Calculated properties

diamond cubic silicon in Fd3̄m, No. 227, hydrogen interstitial defect, charge 0, spin 1/2, about D3d symmetry, nucleus: Si with 4 Si at 2.35 to 2.36 Å, 4.46 Å from the atom with the most spin, mean of 6 alike
functional: r2SCAN on HSE06 geometries
remark: this charge is never the stable one; probably depends on the cell's size; the isotropic part lacks core polarization
isotropic ²⁹Si hyperfine coupling a: -8.68 MHz
axial ²⁹Si hyperfine coupling b (A∥ = a + 2b): -0.32 MHz